Simulation summary

Formula  Symmetry  Method  Result
cadmium tin sulfide (Cd$_3$SnS$_4$)  P4/mmm  r²SCAN  mass per unit volume 5.698 g/cc; average nearest-neighbour interatomic distance 2.708 angstrom; cell length a 3.929 angstrom; unit cell dimension c 11.03 angstrom; avg. NN distance at the Cd site (6 neighbors) 2.763 angstrom
lanthanum europium iron carbide (LaEu$_3$Fe$_4$C$_4$)  I4mm  GGA-PBEsol  mass per unit volume 7.516 g/cc; average nearest-neighbour interatomic distance 2.232 angstrom; cell length a 4.814 angstrom; unit cell dimension c 16.52 angstrom; avg. NN distance at the Eu site (13 neighbors) 3.092 angstrom
Ge$_7$Sn$_9$  P3m1  r²SCAN  mass per unit volume 5.525 g/cc; average nearest-neighbour interatomic distance 2.617 angstrom; cell length a 4.360 angstrom; unit cell dimension c 28.78 angstrom; avg. NN distance at the Sn site (4 neighbors) 2.712 angstrom
hafnium titanium niobium selenide (HfTiNbSe$_6$)  R3  r2SCAN+D3(BJ)  mass per unit volume 6.393 g/cc; average nearest-neighbour interatomic distance 2.583 angstrom; cell length a 6.220 angstrom; unit cell dimension c 18.45 angstrom; Hf–neighbour distance averaged over the 6 closest atoms 2.641 angstrom; Ti–neighbour distance averaged over the 6 closest atoms 2.572 angstrom